At the r2SCAN0 level, Na3AgCl3Br (Pm-3m) shows a theoretical smallest direct gap of 5.962 eV. According to PBEsol, Sn7Ge4Si (P3m1) has a formation energy of 0.1 eV/atom. According to HSE06, Pb3Sn2S3Se2 (R3m) has a volume of 27 Å³/atom. According to HSE06, Ag2IrPd5 (P2/m) has a density of states within about 0.2 eV of the Fermi level of 0.701 states/eV per atom. According to PBEsol, V4WOs (Cmmm) has a lowest optical phonon at the zone centre (negative if imaginary) of 160.4 cm⁻¹. According to r2SCAN+D3(BJ), Ti4HfS4Se6 (P3m1) (ε_[1-100] = -3.6%, uniaxial) has a density of states within about 0.4 eV of the Fermi level of 0.273 states/eV per atom, an energy relative to the unstrained cell of 11.07 meV/atom and a uniaxial stress, positive in tension of -4.585 GPa. According to DD-RSH-CAM, Cs2O8IBr (I-4m2) (+0.5% biaxial strain in the (001) plane) has a theoretical smallest direct gap of 8.161 eV. According to MACE-MPA-0 (machine-learned potential), Pb2ScNaO6 (R3) (under biaxial strain of +0.5% in the (10-10) plane) has a volume of 14 Å³/atom. At the LDA level, ordered In0.25Ga0.75Y (P4/mmm) shows a volume of 22 Å³/atom. According to optB88-vdW, CdLiPSe4 (I-4) has an electron effective mass of 1.32 m_e. According to HSEsol, SeS (selenium monosulfide) (P1) (under biaxial strain of -1.5% in the (010) plane) has a theoretical band gap of 2.5 eV. At the PBEsol level, ZnNaRb2F6 (Fm-3m) shows a lowest optical phonon at the zone centre (negative if imaginary) of 80.79 cm⁻¹. At the PBEsol level, TaZnGaMg (I-4m2) shows a theoretical band gap of 0.0 eV. According to r2SCAN, Na3PTe4 (I-43m) has a lattice constant a of 7.884 Å, a density of 4.136 g/cm³ and a mean distance to the nearest neighbour of 2.758 Å. According to r2SCAN, NaSbO2 (sodium antimonite) (C2/c) has an electron effective mass of 0.40 m_e. At the SCAN+rVV10 level, Zn5S4Te (R3m) shows a theoretical band gap of 0.6 eV. According to PBEsol, ReW2TaP4 (C2) has a resistivity at 300 K of 20 μΩ cm. At the PBEsol level, Nb2Ta4C3 (P3m1) shows a resistivity at 300 K of 19 μΩ cm. According to PET-OMAD-S (machine-learned potential), Al2B3P4N (R3m) has a volume of 13 Å³/atom. At the r2SCAN+D3(BJ) level, Cu2AgFrSe2 (C2/m) (under biaxial strain of +1% in the (010) plane) shows an energy relative to the unstrained cell of 0.681 meV/atom and a mean in-plane stress, positive in tension of 0.344 GPa. According to HSE06, SnGaCa2Ba2 (P-1) has a density of states within about 0.4 eV of the Fermi level of 0.623 states/eV per atom, a highest zone-centre vibration of the computed cell of 168.0 cm⁻¹ and an energy of mixing from BaCaGa and BaCaSn in the C2/m structure of -7.998 meV/atom. At the PET-MAD-S 1.6 (machine-learned potential) level, ScPdGaAl4 (P4/mmm) shows a volume of 17 Å³/atom. At the PBEsol level, B4PAs2Sb (R3m) (under biaxial strain of +0.5% in the (11-20) plane) shows an energy relative to the unstrained cell of 0.744 meV/atom and a mean in-plane stress, positive in tension of 1.681 GPa. According to LDA, Au6PdCd (I4/mmm) (remark: doubtful) has a density of states within about 0.2 eV of the Fermi level of 0.314 states/eV per atom. According to HSE12s, Pd5Ti3 (P4/mmm) has a theoretical band gap of 0.0 eV. At the BEEF-vdW level, Al2In3AsSb4 (R3m) (under biaxial strain of -0.5% in the (0001) plane) (remark: without LO-TO splitting) shows a highest zone-center phonon of 334 cm-1. At the SevenNet-l3i5 (machine-learned potential) level, Mg2OS (Cm) shows a formation energy of -1.9 eV/atom. According to HSE06, ZrMn2O6 (P-31m) (remark: not the ground state) has a theoretical band gap of 3.5 eV. At the PBEsol level, Al4N3Sb (Pmm2) (using the Al4N3As cell parameters) shows a lowest optical phonon at the zone centre (negative if imaginary) of 108.0 cm⁻¹. At the optB86b-vdW level, GaNi2Sr2Ge (P4mm) shows a formation energy of -0.4 eV/atom. At the PBEsol level, GdInO3 (R-3c) shows a largest spin moment on one atom of 6.837 μB. At the PBEsol level, Ag4Rh (I4/m) shows a density of states within about 0.2 eV of the Fermi level of 0.480 states/eV per atom.